According to r²SCAN, Mg2Pt8As [P4/mmm] has a L* of 85, a CIELAB a* (+ red, − green) of 1, a b* (CIELAB color) of 1 and a colour coordinate C* (CIELAB) of 2. According to r²SCAN, EuMo2Ge2N [P4/mmm] has a L* of 78, a CIELAB a* (+ red, − green) of -4, a b* (CIELAB color) of 4 and a colour coordinate C* (CIELAB) of 6. At the r²SCAN level, Hf2CuAg3 [P4mm] shows a L* of 78, a CIELAB a* (+ red, − green) of 0.00, a b* (CIELAB color) of 3 and a colour coordinate C* (CIELAB) of 3. At the r²SCAN level, YMgAu4Al2 [R-3m, rhombohedral] shows a L* of 84, a CIELAB a* (+ red, − green) of 6, a b* (CIELAB color) of 9 and a colour coordinate C* (CIELAB) of 11. At the r²SCAN level, LaMnRuSi2 [I-4m2, tetragonal] shows a L* of 75, a CIELAB a* (+ red, − green) of 2, a b* (CIELAB color) of 3 and a colour coordinate C* (CIELAB) of 4. At the r²SCAN level, Sc3Fe2Zn [P4/mmm, tetragonal] shows a L* of 73, a CIELAB a* (+ red, − green) of 3, a b* (CIELAB color) of 5 and a colour coordinate C* (CIELAB) of 6. According to r²SCAN, Ca3Ga5 [Cmcm, orthorhombic] has a L* of 80, a CIELAB a* (+ red, − green) of 3, a b* (CIELAB color) of -4 and a colour coordinate C* (CIELAB) of 5. At the r²SCAN level, LaScGa6 [P4/mmm, tetragonal] shows a L* of 88, a CIELAB a* (+ red, − green) of -1, a b* (CIELAB color) of 2 and a colour coordinate C* (CIELAB) of 2. At the r²SCAN level, Pd3Cu2Ga4 [C2/m, monoclinic] shows a L* of 81, a CIELAB a* (+ red, − green) of 4, a b* (CIELAB color) of 8 and a colour coordinate C* (CIELAB) of 9. At the r²SCAN level, TiPdSn [P6_3/mmc, hexagonal] shows a L* of 76, a CIELAB a* (+ red, − green) of -2, a b* (CIELAB color) of 6 and a colour coordinate C* (CIELAB) of 6. According to r²SCAN, ScNiPdAu [I-4m2, tetragonal] has a L* of 79, a CIELAB a* (+ red, − green) of -2, a b* (CIELAB color) of 7 and a colour coordinate C* (CIELAB) of 8. At the r²SCAN level, HfPtAu2 [Pmmn, orthorhombic] shows a L* of 74, a CIELAB a* (+ red, − green) of -1, a b* (CIELAB color) of -2 and a colour coordinate C* (CIELAB) of 2. According to r²SCAN, AgZn3 [Cmcm] has a L* of 86, a CIELAB a* (+ red, − green) of -2, a b* (CIELAB color) of -6 and a colour coordinate C* (CIELAB) of 6. At the r²SCAN level, TiTaGeC [P6_3mc, hexagonal] shows a L* of 74, a CIELAB a* (+ red, − green) of 3, a b* (CIELAB color) of 2 and a colour coordinate C* (CIELAB) of 3. At the r²SCAN level, Sr2CuRhO6 [I4/m, tetragonal] shows a L* of 67, a CIELAB a* (+ red, − green) of 2, a b* (CIELAB color) of 34 and a colour coordinate C* (CIELAB) of 35. According to r²SCAN, CuSi3P4 [Fmm2, orthorhombic] has a L* of 64, a CIELAB a* (+ red, − green) of -2, a b* (CIELAB color) of -6 and a colour coordinate C* (CIELAB) of 7. According to r²SCAN, InGa2Sn [P4/mmm, tetragonal] has a L* of 95, a CIELAB a* (+ red, − green) of 0.00, a b* (CIELAB color) of -1 and a colour coordinate C* (CIELAB) of 1. At the r²SCAN level, LaYInAl [F-43m, cubic] shows a L* of 82, a CIELAB a* (+ red, − green) of 2, a b* (CIELAB color) of -2 and a colour coordinate C* (CIELAB) of 2. At the r²SCAN level, Mg2Pt2In [P4/mbm, tetragonal] shows a L* of 87, a CIELAB a* (+ red, − green) of 1, a b* (CIELAB color) of 6 and a colour coordinate C* (CIELAB) of 6. At the r²SCAN level, Pt2ScO6 [P-31m] shows a L* of 54, a CIELAB a* (+ red, − green) of -5, a b* (CIELAB color) of -5 and a colour coordinate C* (CIELAB) of 7. At the r²SCAN level, La3Ge4 [Cmcm, orthorhombic] shows a L* of 78, a CIELAB a* (+ red, − green) of -1, a b* (CIELAB color) of 2 and a colour coordinate C* (CIELAB) of 3. At the r²SCAN level, FePt2Ag [R-3m, rhombohedral] shows a L* of 83, a CIELAB a* (+ red, − green) of 3, a b* (CIELAB color) of 8 and a colour coordinate C* (CIELAB) of 8. According to r²SCAN, Tm2Os3Ga10 [P4/mbm, tetragonal] has a L* of 74, a CIELAB a* (+ red, − green) of 0.00, a b* (CIELAB color) of -1 and a colour coordinate C* (CIELAB) of 1. According to r²SCAN, Nb2Co2Ga [Immm] has a L* of 79, a CIELAB a* (+ red, − green) of -1, a b* (CIELAB color) of 1 and a colour coordinate C* (CIELAB) of 1.